- TaC (space group P6<sub>3</sub>/mmc, hexagonal): r²SCAN density 12.30 g cm⁻³, average distance from each atom to its closest neighbor 2.132 Å, lattice parameter a 3.692 Å, c 4.415 Å, minimum pair distance r<sub>min</sub> around Ta sites 2.132 Å; vs experimental value: TaC (fcc, Fm-3m): density 14.5 g/cm³
- Bi4NO4I (space group C2/m): PBEsol electron band mass 0.22 m₀
- Zr2WVO8 (space group Cmmm), -1.5% biaxial strain in the (001) plane: r²SCAN longest V–X distance (X = first-shell neighbor) 2.152 Å, strain component in the direction normal to (001) 1.121 %
- Na<sub>5</sub>CoSO<sub>2</sub> (space group P4/mmm, tetragonal), (001) in-plane biaxial strain of -0.5%: PBE0 calculated band gap 3.23 eV